With r2SCAN, we obtain for defect chalcopyrite HgAl2S4 an electron effective mass of 0.29 m_e.
With PBEsol, we obtain for orthorhombic Ag3O2 [Immm] (wavelength: 633, thickness: 10) a least plasma energy over polarisations of 2.59 eV, a width of the clear window above the lowest plasmon of 0.00 eV, a reflectance at 633 nm of 32 %, a plasmonic quality −ε1/ε2 at 633 nm of 0.00, a lightness L* of 64 and a redness a* of 4.
With r2SCAN, we obtain for orthorhombic NaAgO2 [Pnma] a magnetic moment of 0.00 μB/atom.
With r2SCAN+rVV10, we obtain for RaBaPd [P213] a volume of 41.9 Å³/atom.